non-crystalline InGaZnO<sub>4</sub>, O atom (neighbours Ga at 1.82 Å (which has 3 O), Ga at 1.83 Å (4 O), In at 2.17 Å (6 O); 2.75 Å from the defect) at an O vacancy (charge +1; the missing O was bonded to 1 Ga and 3 Zn; nearest metals Ga at 1.6 Å, Zn at 2.0 Å, Zn at 2.7 Å, Zn at 2.8 Å and Ga at 3.6 Å) by DFT-r2SCAN (remark: not checked against measurements; a learned potential made the glass; this form is never the stable one in HSE06) => ¹⁷O Fermi contact term -28.8 MHz, principal ¹⁷O HFCC (smallest in magnitude) -17.2 MHz, ¹⁷O hyperfine tensor eigenvalue of second-largest magnitude -17.6 MHz, ¹⁷O hyperfine coupling A<sub>zz</sub> (largest-magnitude principal value) -51.6 MHz
amorphous Ga-Zn-O with Ga:Zn = 1:2, O atom (neighbours Zn at 1.97 Å (which has 4 O), Zn at 1.98 Å (4 O), Zn at 1.99 Å (5 O), Zn at 2.06 Å (4 O); 2.74 Å from the defect) at an O vacancy (charge +1; the missing O was bonded to 1 Ga and 2 Zn; nearest metals Zn at 1.4 Å, Ga at 1.8 Å, Zn at 3.0 Å, Zn at 3.3 Å and Ga at 3.4 Å) by LAK on r2SCAN geometries (remark: not checked against measurements; a learned potential made the glass; this form is never the stable one in HSE06) => ¹⁷O Fermi contact term -41.0 MHz, principal ¹⁷O HFCC (smallest in magnitude) -30.8 MHz, ¹⁷O hyperfine tensor eigenvalue of second-largest magnitude -31.4 MHz, ¹⁷O hyperfine coupling A<sub>zz</sub> (largest-magnitude principal value) -60.7 MHz
amorphous In-Ga-Zn-O (In:Ga:Zn = 1:1:2), O atom (neighbours Zn at 1.94 Å (which has 4 O), In at 2.16 Å (6 O), In at 2.21 Å (4 O), In at 2.22 Å (5 O); 2.89 Å from the defect) at an O vacancy holding two H (charge +1; as H2; the missing O was bonded to 2 In and 2 Zn; nearest metals In at 2.1 Å, Zn at 2.3 Å, In at 2.6 Å, Zn at 3.0 Å and Ga at 3.4 Å) by HSE06 on r2SCAN geometries (remark: not checked against measurements; a learned potential made the glass; it may ionize in a larger cell; this form is never the stable one in HSE06) => ¹⁷O Fermi contact term -101 MHz, principal ¹⁷O HFCC (smallest in magnitude) -92.0 MHz, ¹⁷O hyperfine tensor eigenvalue of second-largest magnitude -92.0 MHz, ¹⁷O hyperfine coupling A<sub>zz</sub> (largest-magnitude principal value) -119 MHz
amorphous Ga-Zn-O with Ga:Zn = 5:1, O atom (neighbours Ga at 1.86 Å (which has 3 O), Ga at 1.96 Å (5 O), Ga at 2.05 Å (6 O), Ga at 2.19 Å (5 O); 2.83 Å from the defect) at an O vacancy (charge +1; the missing O was bonded to 3 Ga; nearest metals Ga at 1.8 Å, Ga at 2.0 Å, Ga at 2.3 Å, Ga at 3.2 Å and Ga at 3.7 Å) by DFT-r2SCAN (remark: not checked against measurements; a learned potential made the glass; this form is never the stable one in HSE06) => ¹⁷O Fermi contact term -63.4 MHz, principal ¹⁷O HFCC (smallest in magnitude) -53.9 MHz, ¹⁷O hyperfine tensor eigenvalue of second-largest magnitude -54.1 MHz, ¹⁷O hyperfine coupling A<sub>zz</sub> (largest-magnitude principal value) -82.2 MHz
amorphous In-Ga-Zn-O (In:Ga:Zn = 4:2:3), O atom (neighbours Zn at 2.00 Å (which has 4 O), Zn at 2.01 Å (4 O), Zn at 2.05 Å (4 O), In at 2.06 Å (4 O); 2.7 Å from the defect) at an O vacancy (charge +1; the missing O was bonded to 3 In; nearest metals In at 2.1 Å, In at 2.1 Å, In at 2.5 Å, Zn at 2.9 Å and In at 3.3 Å) by DFT-r2SCAN (remark: not checked against measurements; a learned potential made the glass; it may ionize in a larger cell; this form is never the stable one in HSE06) => ¹⁷O Fermi contact term -88.0 MHz, principal ¹⁷O HFCC (smallest in magnitude) -74.0 MHz, ¹⁷O hyperfine tensor eigenvalue of second-largest magnitude -74.0 MHz, ¹⁷O hyperfine coupling A<sub>zz</sub> (largest-magnitude principal value) -115 MHz
non-crystalline Ga<sub>2</sub>O<sub>3</sub>, O atom (neighbours Ga at 1.83 Å (which has 4 O), Ga at 1.84 Å (3 O), Ga at 1.92 Å (5 O); 2.9 Å from the defect) at an O vacancy (charge +1; the missing O was bonded to 3 Ga; nearest metals Ga at 1.7 Å, Ga at 2.1 Å, Ga at 2.4 Å, Ga at 3.2 Å and Ga at 3.4 Å) by DFT-r2SCAN (remark: not checked against measurements; a learned potential made the glass; this form is never the stable one in HSE06) => ¹⁷O Fermi contact term -88.0 MHz, principal ¹⁷O HFCC (smallest in magnitude) -80.0 MHz, ¹⁷O hyperfine tensor eigenvalue of second-largest magnitude -80.0 MHz, ¹⁷O hyperfine coupling A<sub>zz</sub> (largest-magnitude principal value) -105 MHz
amorphous In-Ga-Zn-O (In:Ga:Zn = 1:4:1), O atom (neighbours Ga at 1.94 Å (which has 5 O), Ga at 2.00 Å (4 O), Zn at 2.02 Å (5 O), Zn at 2.06 Å (5 O); 2.85 Å from the defect) at an O vacancy (charge +1; the missing O was bonded to 3 Ga; nearest metals Ga at 1.8 Å, Ga at 2.0 Å, Ga at 2.2 Å, Ga at 3.1 Å and Zn at 3.1 Å) by LAK on r2SCAN geometries (remark: not checked against measurements; a learned potential made the glass; it may ionize in a larger cell; this form is never the stable one in HSE06) => ¹⁷O Fermi contact term -111 MHz, principal ¹⁷O HFCC (smallest in magnitude) -103 MHz, ¹⁷O hyperfine tensor eigenvalue of second-largest magnitude -103 MHz, ¹⁷O hyperfine coupling A<sub>zz</sub> (largest-magnitude principal value) -127 MHz
amorphous In-Ga oxide (In:Ga = 1:1), O atom (neighbours Ga at 1.86 Å (which has 4 O), In at 2.15 Å (5 O), In at 2.18 Å (4 O); 3.04 Å from the defect) at an O vacancy (charge +1; the missing O was bonded to 2 In and 1 Ga; nearest metals Ga at 1.7 Å, In at 1.9 Å, In at 2.7 Å, Ga at 3.1 Å and Ga at 3.2 Å) by DFT-r2SCAN (remark: not checked against measurements; a learned potential made the glass; this form is never the stable one in HSE06) => ¹⁷O Fermi contact term -67.0 MHz, principal ¹⁷O HFCC (smallest in magnitude) -50.0 MHz, ¹⁷O hyperfine tensor eigenvalue of second-largest magnitude -50.0 MHz, ¹⁷O hyperfine coupling A<sub>zz</sub> (largest-magnitude principal value) -101 MHz